DFT results

1. Tm5Pt3 [No. 193]: r2SCAN unscreened intraband plasma energy 2.74 eV, minimum unscreened plasma energy over polarizations 2.26 eV, lowest plasmon frequency 13.38 eV, Q_LSP (−ε′/ε″) at 633 nm 0.22, solar absorptance at zero transmittance 41 %, VLT (10 nm film) 26 %
2. C26H34O8 [No. 1]: r²SCAN+rVV10 shifted to the HSE06 gap 589 nm refractive index along an indicatrix axis inclined at 21° to b 1.59, n (λ = 589 nm, E at 26° to a) 1.65, RI at 589 nm (32° from the c axis) 1.67
3. La3GaN [No. 221]: r²SCAN+rVV10 Im ε_inter at ħω = 0.5 eV 2.9, Im ε_inter at ħω = 0.75 eV 19, Im ε_inter at ħω = 1 eV 20, Im ε_inter at ħω = 1.25 eV 30, Im ε_inter at ħω = 1.5 eV 39, Im ε_inter at ħω = 2 eV 17
4. Sr2Pd3AgSb4 [No. 115]: r2SCAN average Bader volume of Sr 19.9 Å^3, average Bader volume of Pd 23.0 Å^3, average Bader volume of Ag 21.5 Å^3, average Bader volume of Sb 27.4 Å^3
5. C9H10O4 [No. 2]: r²SCAN+rVV10 hole effective mass at 9° from [110] 3.4 m₀, hole effective mass at 17° from [1−1−1] 6.6 m₀, hole effective mass at 20° from [101] 9.2 m₀
6. Ca2Sc2Bi2S [I4/mmm]: r²SCAN+rVV10 Im ε_inter at ħω = 3 eV 12, Im ε_inter at ħω = 5 eV 7.5
7. Sc3Hf5As8 [No. 166]: r2SCAN calculated band gap 0.0 eV
8. C8H14K2O12 [No. 14]: r²SCAN+rVV10 pressure coefficient of the band gap dE_g/dP 13.7 meV/GPa, calculated volumetric deformation potential of the energy gap -0.30 eV, calculated hydrostatic deformation potential of the lowest direct gap (dE/d ln V) -0.59 eV, bulk modulus −V(∂P/∂V) 21.9 GPa
9. Ca2BiSbO6 [No. 148]: r2SCAN E_f -2.2 eV per atom
10. YZnTe2 [No. 38]: r²SCAN+rVV10 E_f -1.1 eV per atom
11. La3Pd2In3 [No. 12]: r2SCAN nearest-neighbour Pd–In distance 2.76 Å, nearest-neighbour La–Pd distance 2.85 Å, nearest-neighbour La–In distance 3.33 Å, nearest-neighbour spacing d(In–In) 3.50 Å
12. BaNiF5 [No. 19]: r²SCAN+U number of electrons in occupied 5p states per Ba atom 6.0, barycentre of the filled part of the Ba 5p band referenced to the valence band edge Ev -9.32 eV, number of electrons in occupied 3d states per Ni atom 7.9, barycentre of the filled part of the Ni 3d band referenced to the valence band edge Ev -3.21 eV, number of electrons in occupied 2p states per F atom 5.7, barycentre of the filled part of the F 2p band referenced to the valence band edge Ev -2.59 eV